crystal & symmetry & case & theory & remark & result \\
\hline
Hf4Pd2Ag5Au & I4mm & - & MACE-MPA-0 (machine-learned potential) & - & volume 18.3 Å³/atom \\
tetragonal Ag9Cu (110) surface & #83 & t_film = 9.0 Å & SCAN+rVV10 & - & calculated bandgap 0.00 eV \\
cubic RbNa2Bi (110) surface & #225 & t_film = 16.9 Å & HISS & doubtful: it includes the strain energy of another functional's geometry & γ_surf 0.26 J/m^2 \\
monoclinic strontium orthogermanate & #14 & Se_O defect (site 1 of 4), substituted fraction x = 1/16 & DFT (r2SCAN) & - & substitutional energy 3.46 eV \\
GaVO4 & Cmcm & Nb substituting for V, 1 in 6 & r2SCAN+D3(BJ)-ATM & doubtful: it includes the strain energy of another functional's geometry & substitutional energy -0.45 eV \\
Sn3GeCSi7 & Cm & - & PET-OMat-S (machine-learned potential) & - & incompressibility 72 GPa \\
tetragonal Rh3BSn (101) surface & #127 & t_film = 10.2 Å & BEEF-vdW & - & calculated bandgap 0.00 eV \\
La3Al2Sn2 & Immm & (010) surface, 4.6 Å film & hybrid DFT (HSE06) & doubtful: it includes the strain energy of another functional's geometry & γ_surf 1.12 J/m^2 \\
monoclinic Ge6Si5C3 & #8 & P_C defect (next to 4 Ge), substituted fraction x = 1/6 & hybrid DFT (HSE06) & - & substitutional energy -1.26 eV \\
tetragonal ScFeSi (100) surface & #129 & t_film = 11.7 Å & PBEsol+DMFT & - & largest long-lived d-shell local moment in the paramagnetic state 0.900 Bohr magnetons; largest instantaneous d-shell moment m_inst 1.875 Bohr magnetons; ratio of the quasiparticle effective mass to the band mass 1.527 \\
tetragonal Sr4Pd6Zn2Al7Ga & #121 & - & BEEF-vdW & doubtful: it includes the strain energy of another functional's geometry & formation enthalpy -0.58 eV per atom \\
rhombohedral YScCS & #160 & - & hybrid DFT (HSE06) & doubtful: it includes the strain energy of another functional's geometry & formation enthalpy -1.49 eV per atom \\
cubic Fr2ScInCl6 & #225 & Vac_Cl^0 defect, 30-atom cell, chemical potentials of the pure elements & SCAN+rVV10 & doubtful: it includes the strain energy of another functional's geometry & E_f 4.07 eV \\
Y6Rh5Pd & Cmmm & - & HISS & - & calculated bandgap 0.00 eV \\
monoclinic CoPtB2 & #12 & - & HSEsol+SOC & - & calculated bandgap 0.00 eV \\
CdAlSbSe & R3m & (11-20) surface, 6.5 Å film & DFT (r2SCAN) & - & ionisation energy 5.47 eV \\
orthorhombic InAl2P2Sb (010) surface & #44 & t_film = 12.4 Å & hybrid DFT (HSE06) & - & calculated bandgap 0.69 eV \\
CdHgSeTe & P-4m2 & I substituting for Te (next to 4 Hg), 1 in 8 & AM05 & doubtful: it includes the strain energy of another functional's geometry & substitutional energy 0.14 eV \\
orthorhombic TaNi2Te2 & #62 & two-dimensional crystal, 1-layer-thick film & r2SCAN+D3(BJ) & - & formation enthalpy -0.31 eV per atom \\
tetragonal AuCu2Zn & #139 & - & rMS-RPBEl & - & density of electronic states g(E) within roughly 0.2 eV on either side of the Fermi level 0.285 states/eV per atom; average electron speed at the Fermi level 11.58 10⁵ m/s \\
Ti5MnIr6 & P2/m & (001) surface, 6.6 Å film & DFT (r2SCAN) & not the ground state & density of electronic states g(E) within roughly 0.2 eV on either side of the Fermi level 0.648 states/eV per atom; spin polarization near the Fermi level 23.43 %; highest spin magnetic moment among all atomic sites 3.697 Bohr magnetons \\
tetragonal TiPd2Sn (100) surface & #139 & t_film = 8.5 Å & DFT (PBEsol) & - & density of electronic states g(E) within roughly 0.2 eV on either side of the Fermi level 1.056 states/eV per atom \\
orthorhombic PdAg2 (100) surface & #62 & t_film = 11.5 Å & DFT (r2SCAN) & - & γ_surf 1.28 J/m^2 \\
tetragonal Fe3PtNi2 (110) surface & #123 & t_film = 3.6 Å & DFT (r2SCAN) & - & γ_surf 2.31 J/m^2 \\
tetragonal NiZnAl4 (110) surface & #141 & t_film = 4.1 Å & DFT (r2SCAN) & - & density of electronic states g(E) within roughly 0.2 eV on either side of the Fermi level 0.513 states/eV per atom \\
Sr3Ga3Ge2TaO14 & P321 & Al substituting for Ge, 1 in 4 & AM05 & - & calculated largest eigenvalue gap in the neighborhood of the Fermi level 3.653 eV; calculated E_LUMO − E_HOMO 0.000 eV \\
rhombohedral Zr2Al2Si2C5 & #166 & Ga_Al defect, 12.5% Ga-doped & HISS & doubtful: differences from other cells or methods may come from unequal k-meshes, smearings or other settings & density of electronic states g(E) within roughly 0.4 eV on either side of the Fermi level 0.102 states/eV per atom \\
hexagonal MoVS2Se2 & #187 & - & r2SCAN+D3(BJ) & - & lattice parameter a 3.243 angstrom; unit-cell edge length c 12.47 angstrom \\
trigonal Mn2Ga2Si (0001) surface & #164 & t_film = 5.0 Å & DFT (PBEsol) & - & work function φ 4.62 eV \\
tetragonal HfPt2Si2 & #139 & Vac_Hf^0 defect, 25-atom cell, chemical potentials of the pure elements & TPSS & doubtful: it includes the strain energy of another functional's geometry & E_f 2.28 eV \\
Au3Cu2In & Cmmm & (010) surface, 6.5 Å film & DFT (PBEsol) & - & γ_surf 0.88 J/m^2 \\
Ta3NbMn2In2 & I4/mmm & - & MACE-MPA-0 (machine-learned potential) & - & isotropic shear modulus μ (Hill approximation) 35.66 GPa; E_VRH 97.64 GPa; highest zone-center phonon frequency of the computed cell 226.4 1/cm; mixing energy relative to Nb2MnIn and Ta2MnIn in the P4/mmm structure -1.680 meV per atom; ν_VRH 0.369; polycrystalline P-wave velocity 3.796 km s⁻¹ \\